crystal  space group  method  result
MgZrCu  I4mm, no. 107  DFT-r2SCAN  density of states at the Fermi energy 0.71 per eV per atom
K2CuAl3F12  R-3m  DFT-r2SCAN  K 3p orbital occupancy per atom 6.0; occupied K 3p band center relative to the valence band maximum -15.10 eV; Cu 3d orbital occupancy per atom 9.9; occupied Cu 3d band center relative to the valence band maximum -0.31 eV; Al 3p orbital occupancy per atom 0.5; occupied Al 3p band center relative to the valence band maximum -9.04 eV
KNH2  P21/m  GW (G0W0@r2SCAN)  calculated E_g 5.13 eV
ScPt3In2  Cmmm, no. 65  DFT-r2SCAN  N_3d(E_F) of Sc in states/(eV·Sc atom) 0.29; N_5d(E_F) of Pt in states/(eV·Pt atom) 0.19; N_5s(E_F) of In in states/(eV·In atom) 0.054; N_5p(E_F) of In in states/(eV·In atom) 0.22
Rb2Cd3ZnF12  R-3m, no. 166  DFT-r2SCAN  average QTAIM atomic volume of Rb 30.3 Å³; average QTAIM atomic volume of Cd 13.7 Å³; average QTAIM atomic volume of Zn 7.3 Å³; average QTAIM atomic volume of F 16.3 Å³
Au6Zn  R-3m, no. 166  DFT-r2SCAN  Re ε_r at 633 nm wavelength -15; imaginary dielectric function ε_2(633 nm) 2.2
SrPdO3  C222_1, no. 20  DFT-r2SCAN  Pd 4d orbital occupancy per atom 7.9; occupied Pd 4d band center relative to the valence band maximum -3.83 eV; O 2p orbital occupancy per atom 5.0; occupied O 2p band center relative to the valence band maximum -2.56 eV
NbPd6Zn  P4/mmm, no. 123  DFT-r2SCAN  mean net atomic charge of Nb from Bader analysis 1.57 e; mean net atomic charge of Pd from Bader analysis -0.35 e; mean net atomic charge of Zn from Bader analysis 0.52 e